Formula, Space group, Functional, Remark, ΔH_mix relative to Co2Ti3Ge4 (C2/m) and Co2Zr3Ge4 (C2/m) [meV/atom]
Co2Zr2TiGe4, Cm, r2SCAN+rVV10, doubtful: it includes the strain energy of another functional's geometry, -9.076